Task: estimate the r2SCAN+rVV10 result for the (100) surface of Si₀.₅Ge₀.₅, reconstructed p(2×2) with buckled dimers and initially bare, after adsorbing 6.5 HF per square nanometre (in-plane supercell area: 1.23 nm2) (remark: a rebuilt layer, which a real surface needn't reach; from a provisional projection; one random arrangement of the alloy).
Answer: avg. ICOHP of intact Si–Ge/Si–Si back bonds, after modification, surface Si with 1 added H -5.48 eV